First-principles data

Lu3TaO7 [C2221] / r2SCAN meta-GGA / atomic volume: 12.8 A^3/atom
BONH2 [Pna21] / r2SCAN meta-GGA / E_form: -1.23 eV/atom
Mg2N [R-3m], spin-orbit: if heavy / r2SCAN meta-GGA / electron-phonon resistivity at 300 K along the direction of highest conductivity: 21.86 μΩ-cm / ρ_max/ρ_min over crystal directions: 1.38 / phonon-limited resistivity at 77 K from the Ziman formula (r2SCAN, including any spin-orbit correction): 2.60 μΩ-cm / temperature coefficient of the phonon-limited resistivity at 300 K (r2SCAN, with any spin-orbit correction): 0.404 % per K / electron transport relaxation time τ_tr at 300 K (Drude model, r2SCAN, incl. any SOC correction): 11.1 fs / plasma frequency (r2SCAN, with any SOC correction): 4.29 eV
RuOsGa2Al2 [P4mm] / r2SCAN meta-GGA / atomic volume: 13.9 A^3/atom
Li3AgAu2Te3 [C2/m] / r2SCAN meta-GGA / E_form: -0.56 eV/atom
Nb2B2C [R-3m] / anisotropic Eliashberg theory in r²SCAN / anisotropic Eliashberg T_c (r2SCAN): 22.3 K
K2AgAlAs2 [Cmce] / HSE06 hybrid DFT / magnetization M: 0.00 μB per atom
(BF3)(PF3) [P1] / r²SCAN+rVV10 / atomic volume: 14.7 A^3/atom